{"formula": "tetragonal Ba4Co4SiGe3", "sg": "No. 107", "case": "(001)-plane biaxial strain: +0.5%", "xc": "N12", "density of states within about 0.4 eV of the Fermi level [states/eV per atom]": 0.814, "energy relative to the unstrained cell [meV/atom]": 0.395, "mean in-plane stress, positive in tension [GPa]": 0.461}
{"formula": "orthorhombic Pt2Ni2AgRu3", "sg": "No. 25", "xc": "r²SCAN", "density of states within about 0.4 eV of the Fermi level [states/eV per atom]": 1.152, "energy relative to the I4mm order [meV/atom]": -91.13}
{"formula": "triclinic C18H12CuS12", "sg": "No. 2", "case": "(010)-plane biaxial strain: +0.75%", "xc": "r2SCAN+rVV10", "density of states within about 0.4 eV of the Fermi level [states/eV per atom]": 0.134, "energy relative to the unstrained cell [meV/atom]": 0.158, "mean in-plane stress, positive in tension [GPa]": 0.275}
{"formula": "cubic CrPd12", "sg": "No. 204", "xc": "WC", "remark": "not the ground state", "density of states within about 0.4 eV of the Fermi level [states/eV per atom]": 1.438, "spin polarisation near the Fermi level [%]": 20.67, "largest spin moment on one atom [μB]": 1.687}
{"formula": "orthorhombic Ti4MoGeSi2", "sg": "No. 63", "xc": "PBEsol", "density of states within about 0.4 eV of the Fermi level [states/eV per atom]": 0.700, "shear modulus (Hill average) [GPa]": 69.58, "Young's modulus (Hill average) [GPa]": 182.7, "highest zone-centre vibration of the computed cell [cm⁻¹]": 365.2, "energy relative to the Imm2 order [meV/atom]": -48.26, "Poisson's ratio (Hill average)": 0.313}
{"formula": "monoclinic CuWS4", "sg": "No. 13", "case": "at 4 gigapascals", "xc": "HSE06", "density of states within about 0.4 eV of the Fermi level [states/eV per atom]": 0.375}
{"formula": "Cr3C2", "sg": "Pnma", "xc": "OFR2", "density of states within about 0.4 eV of the Fermi level [states/eV per atom]": 0.691}
{"formula": "trigonal Cs2MoI3Br3", "sg": "No. 164", "case": "+2% biaxial strain parallel to (0001), zero out-of-plane strain", "xc": "r²SCAN", "density of states within about 0.4 eV of the Fermi level [states/eV per atom]": 0.492, "spin polarisation near the Fermi level [%]": 76.00, "largest spin moment on one atom [μB]": 1.908, "energy relative to the unstrained cell [meV/atom]": 2.630, "mean in-plane stress, positive in tension [GPa]": 0.575}